First-principles data

r²SCAN gives LaIn2 (Imma) a maximum atomic magnetic moment μ_max of 0.16 μB, a μ_0M of 0.05 T, a magnitude of the spin polarisation of the Fermi-level density of states of 4 % and a FM stabilisation energy against the most favourable competing order of 17 meV per magnetic atom. r²SCAN predicts that CsCrMo2O8 (P-3m1) has a maximum atomic magnetic moment μ_max of 2.32 μB, a μ_0M of 0.00 T and a FM stabilisation energy against the most favourable competing order of -5 meV per magnetic atom. r2SCAN+U predicts that ZnVF6 (P-1) (remark: the magnetic order is undecided) has a maximum atomic magnetic moment μ_max of 0.79 μB, a μ_0M of 0.12 T and a FM stabilisation energy against the most favourable competing order of 0.0 meV per magnetic atom. r²SCAN predicts that NaMn2AlO6 (R3) has a maximum atomic magnetic moment μ_max of 2.44 μB, a μ_0M of 0.00 T and a FM stabilisation energy against the most favourable competing order of -11 meV per magnetic atom. r²SCAN gives UAsN (P4/nmm) a maximum atomic magnetic moment μ_max of 0.83 μB and a μ_0M of 0.23 T. r2SCAN+rVV10 gives U3ScSb5 (P63/mcm) (remark: the magnetic order is undecided) a maximum atomic magnetic moment μ_max of 2.49 μB, a μ_0M of 0.38 T, a magnitude of the spin polarisation of the Fermi-level density of states of 54 % and a FM stabilisation energy against the most favourable competing order of 0.0 meV per magnetic atom. r²SCAN predicts that LuCmO3 (R3c) has a maximum atomic magnetic moment μ_max of 6.36 μB, a μ_0M of 0.00 T and a FM stabilisation energy against the most favourable competing order of -8 meV per magnetic atom. r2SCAN+rVV10 predicts that RbTaReO6 (Imma) has a maximum atomic magnetic moment μ_max of 0.42 μB, a μ_0M of 0.09 T, a magnitude of the spin polarisation of the Fermi-level density of states of 100 % and a FM stabilisation energy against the most favourable competing order of 14 meV per magnetic atom. PBE gives Ca5Pd2N6 (I4/mmm) a maximum atomic magnetic moment μ_max of 0.24 μB, a μ_0M of 0.00 T, a magnitude of the spin polarisation of the Fermi-level density of states of 0.0 % and a FM stabilisation energy against the most favourable competing order of -1 meV per magnetic atom. PBE predicts that AcPo (Pm-3m) has a maximum atomic magnetic moment μ_max of 0.13 μB, a μ_0M of 0.05 T, a magnitude of the spin polarisation of the Fermi-level density of states of 6 % and a FM stabilisation energy against the most favourable competing order of 0.0 meV per magnetic atom. PBE gives GdLuO3 (Pnma) a maximum atomic magnetic moment μ_max of 6.78 μB, a μ_0M of 0.00 T and a FM stabilisation energy against the most favourable competing order of -2 meV per magnetic atom. r2SCAN+U predicts that AgFe2OF5 (Pmma) has a maximum atomic magnetic moment μ_max of 3.94 μB, a μ_0M of 0.00 T and a FM stabilisation energy against the most favourable competing order of -183 meV per magnetic atom. r²SCAN predicts that Mn3Ni2PdAs3 (Imm2) has a maximum atomic magnetic moment μ_max of 3.88 μB, a μ_0M of 1.01 T, a magnitude of the spin polarisation of the Fermi-level density of states of 61 % and a FM stabilisation energy against the most favourable competing order of 148 meV per magnetic atom. r2SCAN+rVV10 gives NbTe2 (niobium(IV) telluride) (P63/mmc) a maximum atomic magnetic moment μ_max of 0.53 μB, a μ_0M of 0.05 T, a magnitude of the spin polarisation of the Fermi-level density of states of 30 % and a FM stabilisation energy against the most favourable competing order of -4 meV per magnetic atom. r2SCAN+rVV10 predicts that NiMn2I2 (P-3m1) has a maximum atomic magnetic moment μ_max of 3.99 μB, a μ_0M of 0.00 T, a magnitude of the spin polarisation of the Fermi-level density of states of 0.0 % and a FM stabilisation energy against the most favourable competing order of -12 meV per magnetic atom. r2SCAN+U predicts that Na2Ni3RuO8 (P-1) has a maximum atomic magnetic moment μ_max of 1.47 μB, a μ_0M of 0.00 T and a FM stabilisation energy against the most favourable competing order of -7 meV per magnetic atom.